Q: What does optB86b-vdW give for a bilayer of BiTeI (Te-Bi-I from the bottom) on BiTeI (I-Bi-Te from the bottom) in AcB BcA stacking (sites lettered from the bottom, anions in capitals) (remark: not checked against measurements; sensitive to the choice of valence shells)?
A: The energy relative to AcB CaB stacking is 130.32 meV per unit cell and the interlayer spacing between the facing atomic planes is 3.984 Å.